Computed values

With r2SCAN+rVV10//rev-vdW-DF2, we obtain for the Langmuir–Hinshelwood step AlF(a) + H(a) → Al(a) + HF(a) on the Al-terminated (110) face of Al3Ta (remark: this method puts whole depositions too far uphill) a reaction energy for separately adsorbed reactants and products of 1.17 eV.
With RPBE//rev-vdW-DF2, we obtain for the reaction MoH(EtCp)2* → MoH(EtCp)* + (EtCp)* on Mo(110) (remark: this method puts whole depositions too far uphill) a reaction energy for separately adsorbed reactants and products of -0.08 eV.
With RPBE//rev-vdW-DF2, we obtain for the reaction CHNH* → CH* + NH* on Si-terminated C54-TiSi2(111) (remark: not checked against measurements) a reaction energy for separately adsorbed reactants and products of -0.23 eV.
With r2SCAN+rVV10//rev-vdW-DF2, we obtain for CHNH(ads) → CH(ads) + NH(ads) on mixed-terminated (Al/Rh) RhAl(110) (remark: not checked against measurements) a reaction energy for separately adsorbed reactants and products of 0.16 eV.
With r2SCAN+rVV10, we obtain for the reaction [C6H5N]H* + HfCp(NMe2)3 → [C6H5N]Hf(C5H5)(NMe2)2* + HNMe2 (HfCp(NMe2)3 = (cyclopentadienyl)tris(dimethylamido)hafnium) at a full inhibitor layer of aniline (bound by aniline + OH* → C6H6N* + H2O; 4.2 per nm²), less one molecule per cell, on amorphous HfO2 film surface with an areal OH density of 6.7/nm² (slab cell with a surface area of 1.19 nm²) (remark: not checked against measurements; one patch of a glass that a learned potential made) a ΔE_rxn (separated reactants → adsorbed products) of 0.67 eV.
Calculations on the CH3C(O)2CC(CH)O* fragmentation step giving CH3C(O)O* + CHC(C)O* on an Ru(10-15) slab with optB88-vdW//rev-vdW-DF2 (remark: not checked against measurements) yield a reaction energy for separately adsorbed reactants and products of -0.95 eV.
With optB88-vdW//rev-vdW-DF2, we obtain for the reaction Ta((CH3)3CN)* → TaN* + CH3C(CH3)CH3* on N-terminated ε-TaN(10-11) (remark: this method puts whole depositions too far uphill) a reaction energy for separately adsorbed reactants and products of -0.74 eV.
Calculations on the reaction O-H* + Ru(cymene)(chd) → O-Ru(cymene)(chd·H)* (Ru(cymene)(chd) = (1,3-cyclohexadiene)(p-cymene)ruthenium) on amorphous Al2O3 film surface with an areal OH density of 7.2/nm² (slab cell with a surface area of 1.11 nm²) with optB88-vdW//r2SCAN+rVV10 (remark: not checked against measurements; one patch of a glass that a learned potential made; the slab has a lower form) yield a ΔE_rxn (separated reactants → adsorbed products) of -0.87 eV.
With r2SCAN+rVV10, we obtain for the reaction Mg-O + H2O → Mg-OH + H-O of one molecule with one Mg-O bond in CaMgSi2O6 (amorphous) (at one 1.97 Å bond picked as typical, with the attacked Mg bonded to 6 O, and the leaving O to 1 Si, 1 Mg and 1 Ca at angles of 101° and 129° to the bond) (remark: this method missed its lab check on reaction energies; a learned potential made the glass; other bonds change too; the search is unsure in glasses with a metal; the attacked bond doesn't fully break) a ΔE_rxn (vs. free molecule + empty glass, negative = favourable) of 0.16 eV.
Calculations on the reaction SiMe2(nBu)(NMe2) → SiMe2(nBu)* + NMe2* (SiMe2(nBu)(NMe2) = butyl(dimethylamino)dimethylsilane) on clean (100)-oriented TiN surface (slab cell with a surface area of 1.16 nm²) with RPBE//r2SCAN+rVV10 (remark: not checked against measurements) yield a ΔE_rxn (separated reactants → adsorbed products, surface annealed) of 1.91 eV.
Calculations on the reaction H* + H* → H2(g) (recombinative desorption; both atoms leave one Si atom) with both atoms from the first of two neighbouring top atoms that aren't dimerised (SiH-H and GeH-H) on H-covered Si(001)-2×1 (2.36 nm² cell) with ωB97M-V//r2SCAN+rVV10 (remark: not checked against measurements) yield a reaction energy including product desorption of 1.82 eV and a reaction energy with products still adsorbed of 2.02 eV.
Calculations on the reaction [CH2O3S]H* + RuO4 → [CH2O3S]ORuO2(OH)* at a full inhibitor layer of methanesulfonic acid (bound by MeSO3H + OH* → CH3SO3* + H2O; 3.4 per nm²), less one molecule per cell, on amorphous SiO2 film surface with an areal OH density of 4.1/nm² (slab cell with a surface area of 1.45 nm²) with r2SCAN+rVV10 (remark: not checked against measurements; one patch of a glass that a learned potential made; the slab has a lower form) yield a ΔE_rxn (separated reactants → adsorbed products) of -0.83 eV.
With RPBE//rev-vdW-DF2, we obtain for the reaction Cu(P(CH3)3)(Cp)* + H* → Cu(P(CH3)3)* + CpH* on Al-terminated θ-CuAl2(001) (remark: this method puts whole depositions too far uphill) a reaction energy for separately adsorbed reactants and products of -1.36 eV.
With optB88-vdW//rev-vdW-DF2, we obtain for the reaction MoO2(NH2)* → MoO2* + NH2* on Mo/N-terminated β-Mo2N(001) (remark: this method puts whole depositions too far uphill) a reaction energy for separately adsorbed reactants and products of 0.00 eV.
Calculations on the reaction NH2NH* → NHNH* + H* on Rh(111) precovered with 11.9 F per nm² (1.01 nm² cell) with optB88-vdW//rev-vdW-DF2 (remark: not checked against measurements) yield a reaction energy for separately adsorbed reactants and products of 1.33 eV.
With rev-vdW-DF2, we obtain for the reaction Hf(N(CH3)2)2(NH2)* → Hf(N(CH3)2)(NH2)* + N(CH3)2* on Hf/N-terminated HfN(100) (remark: this method puts whole depositions too far uphill; the program warned about an electronic state) a reaction energy for separately adsorbed reactants and products of 0.19 eV.
With RPBE//rev-vdW-DF2, we obtain for the reaction WO(CH3)F3* → WOF3* + CH3* on W(110) (remark: this method puts whole depositions too far uphill) a reaction energy for separately adsorbed reactants and products of -1.25 eV.
Calculations on the reaction acac* + HCOOH* → Hacac* + HCOO* on Cu(111) (Hacac: acetylacetone (enol), acac: acetylacetonate) with rev-vdW-DF2 (remark: not checked against measurements) yield a reaction energy for separately adsorbed reactants and products of -0.46 eV.
With HSE06-D3(BJ)//r2SCAN+rVV10, we obtain for the reaction O-H* + SiHCl3 → O-SiHCl2* + HCl on amorphous Si2N2O surface terminated with 1.7 NH2, 3.4 OH and 3.4 NH groups per nm² (slab cell with a surface area of 1.18 nm²) (remark: not checked against measurements; its edge-sharing tetrahedra may be unusually reactive; one patch of a glass that a learned potential made; the adsorbed by-product has given its proton to another atom; the slab has a lower form) a ΔE_rxn (separated reactants → adsorbed products) of -1.45 eV and a ΔE_des (gaseous product) of 0.78 eV.
Calculations on the reaction AlH(CH3)2I* → AlH(CH3)I* + CH3* on Al-terminated Al3Ti(110) with optB88-vdW//rev-vdW-DF2 (remark: this method puts whole depositions too far uphill; a bond is so stretched that an adsorbate may be little more than its pieces) yield a reaction energy for separately adsorbed reactants and products of -0.03 eV.
Calculations on the ligand-loss step on Al/Co-terminated CoAl(110) (Co(CH3N(CH3)CH2CHN(CH3)CH3)Cl2* → CoCl2* + CH3N(CH3)CH2CHN(CH3)CH3*) with r2SCAN+rVV10//rev-vdW-DF2 (remark: this method puts whole depositions too far uphill; the energy of spin polarization is rev-vdW-DF2's; the slab's lower magnetic state isn't used) yield a reaction energy for separately adsorbed reactants and products of -0.21 eV.
With RPBE//rev-vdW-DF2, we obtain for acetylacetonate transfer from adsorbed Al(acac) to the Ni(111) surface to leave a bare Al adatom (acac: acetylacetonate) (remark: this method puts whole depositions too far uphill) a reaction energy for separately adsorbed reactants and products of 2.59 eV.
Calculations on the reaction CH2NH2* → CH2NH* + H* on Al/Ir-terminated IrAl(110) with optB88-vdW//rev-vdW-DF2 (remark: not checked against measurements) yield a reaction energy for separately adsorbed reactants and products of -0.17 eV.
Calculations on the loss of one H atom from adsorbed N(CH3)3 to the Al/Sc-terminated Al3Sc(111) surface, leaving CH3N(CH2)CH3* and H* with RPBE//rev-vdW-DF2 (remark: not checked against measurements) yield a reaction energy for separately adsorbed reactants and products of 0.23 eV.